Within r²SCAN, ordered Mg0.5Zn0.5SiAs2 (I-4) is found to have a powder d of 66.7 pm/V, a largest d with pump and harmonic polarised alike of 91.2 pm/V and a Miller ratio of 0.095 pm/V.
LaSeF (P-6m2) was studied in r²SCAN, where its powder d equals 20.5 pm/V, its largest d with pump and harmonic polarised alike equals 29.7 pm/V and its Miller ratio equals 0.185 pm/V.
Within r²SCAN, SrLaAl3O7 (Cmm2) is found to have a powder d of 0.14 pm/V, a largest d with pump and harmonic polarised alike of 0.19 pm/V and a Miller ratio of 0.015 pm/V.
Within r²SCAN, chalcopyrite Ga0.5Al0.5P is found to have a powder d of 23.2 pm/V, a largest d with pump and harmonic polarised alike of 31.7 pm/V and a Miller ratio of 0.060 pm/V.
Aurivillius-phase SrBi2Ta2O9 (Cmc2_1) was studied in r²SCAN, where its powder d equals 2.77 pm/V, its largest d with pump and harmonic polarised alike equals 4.61 pm/V and its Miller ratio equals 0.038 pm/V.
Within r²SCAN, Bi7O5F11 (C2) is found to have a powder d of 0.66 pm/V, a largest d with pump and harmonic polarised alike of 0.97 pm/V and a Miller ratio of 0.026 pm/V.
Ba4As2S (I-42d) was studied in r²SCAN, where its powder d equals 10.0 pm/V, its largest d with pump and harmonic polarised alike equals 13.7 pm/V and its Miller ratio equals 0.037 pm/V.
Within r²SCAN, ordered BaSr1.5Ca0.5MgSi2O8 (P3m1) is found to have a powder d of 0.08 pm/V, a largest d with pump and harmonic polarised alike of 0.11 pm/V and a Miller ratio of 0.008 pm/V.
Within r²SCAN, AsOF (Cc) is found to have a powder d of 0.95 pm/V, a largest d with pump and harmonic polarised alike of 1.87 pm/V and a Miller ratio of 0.126 pm/V.
CaLaGa3O7 (Cmm2) was studied in r²SCAN, where its powder d equals 0.20 pm/V, its largest d with pump and harmonic polarised alike equals 0.33 pm/V and its Miller ratio equals 0.013 pm/V.
Within r²SCAN, WOBr4 (I4) is found to have a powder d of 17.9 pm/V, a largest d with pump and harmonic polarised alike of 22.7 pm/V and a Miller ratio of 0.136 pm/V.
BiAlTeCl4 (I-4) was studied in r²SCAN, where its powder d equals 1.65 pm/V, its largest d with pump and harmonic polarised alike equals 2.26 pm/V and its Miller ratio equals 0.064 pm/V.
ordered AgAlTe1.5S0.5 (C2) was studied in r²SCAN, where its powder d equals 23.6 pm/V, its largest d with pump and harmonic polarised alike equals 37.3 pm/V and its Miller ratio equals 0.104 pm/V.
Within r²SCAN, SrAlGeH (P3m1) is found to have a powder d of 95.5 pm/V, a largest d with pump and harmonic polarised alike of 187 pm/V and a Miller ratio of 0.085 pm/V.
ordered ZnGe0.5Si0.5N2 (I-4) was studied in r²SCAN, where its powder d equals 3.87 pm/V, its largest d with pump and harmonic polarised alike equals 5.29 pm/V and its Miller ratio equals 0.053 pm/V.
chalcopyrite GaAs0.5P0.5 (I-42d) was studied in r²SCAN, where its powder d equals 53.3 pm/V, its largest d with pump and harmonic polarised alike equals 72.9 pm/V and its Miller ratio equals 0.065 pm/V.
Within r²SCAN, ordered Sr0.5Ca0.5P (P-62m) is found to have a powder d of 2.32 pm/V, a largest d with pump and harmonic polarised alike of 3.36 pm/V and a Miller ratio of 0.011 pm/V.
Within r²SCAN, BaSrMgAsP (Cmc2_1) is found to have a powder d of 11.9 pm/V, a largest d with pump and harmonic polarised alike of 28.8 pm/V and a Miller ratio of 0.044 pm/V.
Within r²SCAN, Na2ZnGe2S6 (Cc) is found to have a powder d of 4.26 pm/V, a largest d with pump and harmonic polarised alike of 6.85 pm/V and a Miller ratio of 0.107 pm/V.
Ba2(NO3)(OH)3 (P-62m) was studied in r²SCAN, where its powder d equals 0.11 pm/V, its largest d with pump and harmonic polarised alike equals 0.16 pm/V and its Miller ratio equals 0.020 pm/V.
Within r²SCAN, 3R-WS2 (R3m) is found to have a powder d of 16.7 pm/V, a largest d with pump and harmonic polarised alike of 23.5 pm/V and a Miller ratio of 0.018 pm/V.
Within r²SCAN, 51R-SiC (R3m) is found to have a powder d of 5.84 pm/V, a largest d with pump and harmonic polarised alike of 9.17 pm/V and a Miller ratio of 0.033 pm/V.
VRhSn (F-43m) was studied in r²SCAN, where its powder d equals 276 pm/V, its largest d with pump and harmonic polarised alike equals 377 pm/V, its refractive index equals 5.464 and its Miller ratio equals 0.011 pm/V.
LiBa4CuO4(CO3)2 (I-42m) was studied in r²SCAN, where its powder d equals 2.33 pm/V, its largest d with pump and harmonic polarised alike equals 3.18 pm/V and its Miller ratio equals 0.125 pm/V.